According to r2SCAN+rVV10, arsenic-substituted AlN in the wurtzite structure at an anion-site concentration of 2.08% (Al48N47As supercell, cell shape and volume relaxed to zero stress) has a piezoelectrically stiffened longitudinal sound velocity along the c axis of 10.96 km/s.

At the HSE06 level, Na/In co-substituted wurtzite ZnO with cation-site fractions of 25% Na and 25% In (fully relaxed, single Zn24Na12In12O48 SQS) (remark: not checked against measurements) shows a piezoelectrically stiffened longitudinal sound velocity along the c axis of 5.02 km/s.

According to r²SCAN, wurtzite GaN with Fe on 16.7% of the cation sites (stress-free, one quasi-random Ga40Fe8N48 cell) (remark: not checked against measurements; an electronic state is unsure) has a piezoelectrically stiffened longitudinal sound velocity along the c axis of 7.95 km/s.

According to HSE06, wurtzite GaN with Ca on 18.8% of the cation sites and compensating vacancies on 6.25% of the N sites (stress-free, one quasi-random Ga39Ca9N45 cell) (remark: not checked against measurements) has a piezoelectrically stiffened longitudinal sound velocity along the c axis of 6.96 km/s.

According to r²SCAN, La-substituted wurtzite Zn0.67Mg0.33O (cation-site fraction 4.17%) with compensating cation vacancies (cation-site fraction 2.08%) (fully relaxed, single Zn29Mg16La2O48 SQS) (remark: not checked against measurements) has a piezoelectrically stiffened longitudinal sound velocity along the c axis of 6.38 km/s.